Computed values

[DFT (r2SCAN)] am-InGaZnO4, Zn atom (bonded to 5 O; 2.44 Å from the defect) at interstitial H (charge +1; as a hydroxyl; nearest metals Zn at 2.4 Å, Zn at 2.5 Å, Zn at 2.5 Å, In at 2.7 Å and Ga at 2.9 Å) (remark: not checked against measurements; a learned potential made the glass; without the cell's charged background, about 0.2 eV higher per unit of positive charge; with the core hole its sign may differ): initial-state ΔBE(Zn 1s) vs. the Zn mean in the defect-free film = 0.14 eV, Zn 1s binding energy shift in the initial-state approximation, relative to the same atom without the defect = 0.17 eV
[DFT (PBEsol)] Hf0.5Zr0.5O2:(Lu,Ta) in the polar Pca2₁ phase, on 12.5% and 12.5% of cation sites respectively, stress-free, one quasi-random Hf12Zr12Lu4Ta4O64 cell, uniform polarization reversal with the polar and spacer layers swapping roles (remark: the same calculation in r2SCAN+rVV10 missed its lab check; another path to the same state is lower; real films switch at far lower fields): ideal coercive field from the steepest point of the switching energy profile, forward = 13.4 MV/cm, intrinsic coercive field for backward switching, from the steepest slope of the energy path = 13.5 MV/cm
[r²SCAN ΔSCF on r²SCAN+rVV10 geometries] bare W(110), F atom (bonded to C; one of 5 alike) of intact adsorbed hexafluoroacetylacetone (enol), coverage 0.88 per nm² (remark: its lab check passed, but had no case like this): fluorine 1s electron binding energy below the Fermi level after calibration against a single experimental peak = 687.43 eV
[transition-state theory on optB88-vdW//r²SCAN+rVV10] clean (100) surface of TiN, tetrakis(dimethylamido)hafnium adsorbed on a full inhibitor layer of bis(dimethylamino)dimethylsilane (bound by SiMe2(NMe2)2 → SiC4H12N* + C2H6N*; 1.1 per nm²), 1.78 nm² cell (remark: not checked against measurements; with estimated vibrations): molecular desorption activation energy from the local Arrhenius slope at 250 °C = 0.88 eV, 150 °C rate constant for desorption as the intact molecule, as log10(k/s⁻¹) = 8.6, 250 °C rate constant for desorption as the intact molecule, as log10(k/s⁻¹) = 10.6, 350 °C rate constant for desorption as the intact molecule, as log10(k/s⁻¹) = 11.9
[r²SCAN+rVV10] Si4O5N2 in non-crystalline form, reaction Si-N + HF → Si-F + H-N of one molecule with one Si-N bond, at one 1.71 Å bond picked as typical, with the attacked Si bonded to 1 O and 3 N, and the leaving N to 3 Si at angles of 113° and 119° to the bond (remark: this method missed its lab check on reaction energies; a learned potential made the glass; the attacked bond doesn't fully break): reaction energy ΔE referenced to the isolated molecule and the bare glass, negative if favorable = 0.29 eV
[ωB97M-V//ωB97X-D3(BJ)] gas-phase dissociation PCl2(NHtBu)⁺ → PCl(NHtBu) + Cl⁺ (remark: not checked against measurements; the ion is at best metastable): dissociation energy at 0 K = 7.91 eV
[r²SCAN+rVV10] SiF4 adsorbed on amorphous Si3N4 with 4.3 NH2 and 4.3 NH per nm², coverage 0.86 per nm², intact (remark: one small patch, and a learned potential made the glass; the surface is metastable, as it has a lower form; at best metastable, as a reacted form is lower in r2SCAN+rVV10): slab deformation energy = 0.26 eV, deformation energy of the adsorbate = 1.46 eV, E_int between the deformed adsorbate and surface = -2.67 eV, nonlocal correlation contribution to the adsorption energy (dispersion) = -0.29 eV, change in zero-point vibrational energy on adsorption = 0.02 eV, highest harmonic vibrational frequency of the adsorbate = 925 cm^-1
[CCSD(T)//ωB97X-D3(BJ)] gas-phase negative ion formation via e⁻ + CH3CCl3 → CH3CCl2⁻ + Cl, parent molecule: 1,1,1-trichloroethane (remark: not checked against measurements): thermodynamic threshold energy at 0 K = 1.83 eV
[ωB97M-V//ωB97X-D3(BJ)] gas-phase dissociation SnCl2(OMe2)⁻ (in loosely held pieces) → SnCl(OMe2) + Cl⁻ (remark: not checked against measurements): dissociation energy at 0 K = 1.65 eV
[HISS] an O vacancy in amorphous In-Ga-Zn oxide (In:Ga:Zn = 2:1:1), 171-atom sample no. 6, Fermi level at the conduction band minimum, against ½O2 (remark: a learned potential made the glass; not checked against measurements): sum of the lowest formation energy and the long-range migration barrier, charge +2 = 4.09 eV
[PBE0-D3(BJ) on r²SCAN+rVV10 geometries] Ta3N5 in non-crystalline form, reaction Ta-N + H2O → Ta-OH + H-N of one molecule with one Ta-N bond, at the bond with the lowest transition state found (remark: barely checked against measurements; a learned potential made the glass; probably about 0.2 eV too low, to judge by coupled cluster on molecules; the search is unsure in glasses with a metal; the molecule may have easier ways to react; the attacked bond doesn't fully break): ETS − E(lowest state of the molecule beside the bond) = 0.12 eV
[hybrid DFT (HSE06)] V_O in TiN(111)/a-HfO2/TiN(111) with 5.2 additional O/nm², 1.3 Å from the electrode's outer plane at interface 1, at a site bonded to 1 Hf + 3 Ti, 8.6×10¹³ per cm² (remark: one site in one model; the defect moves or rebonds away from this site; run without spin; not checked against measurements): E_f(EF,electrode) relative to molecular O2 = 5.39 eV, E_scav(O), this site → interstitial in the electrode interior (negative = exothermic) = 6.38 eV, O scavenging energy, site to pre-existing electrode N vacancy (negative if favorable) = 0.98 eV, E(O moved to nearer interface) − E(O at this site) = -0.15 eV